Formula	System	Method	Remark	³⁵Cl isotropic hyperfine coupling constant [MHz]	Anisotropic ³⁵Cl hyperfine parameter b (A∥ = a + 2b) [MHz]
diamond cubic Si	substitutional Cl impurity (Cl<sub>Si</sub>), charge 0, spin 1/2, about C1 symmetry, nucleus: Cl with 1 Si at 2.15 Å, part of the defect, 3.02 Å from the atom with the most spin	DFT-HSE06	may be spin-contaminated; the isotropic part lacks core polarization; in a test radical the isotropic part was over 25% off the all-electron value	18.6	6.17